crystal, symmetry, case, theory, average distance from each atom to its closest neighbor [angstrom], height difference between the highest and lowest nuclei in the film [angstrom], shortest nearest-neighbor distance [angstrom]
(001) tetragonal Rb4KI5 surface, I4/mmm, thickness t = 18.1 Å, HSE, 3.659, 14.78, 3.600
(0001) rhombohedral PdAu12In6 surface, R-3, thickness t = 8.0 Å, r²SCAN, 2.804, 5.587, 2.788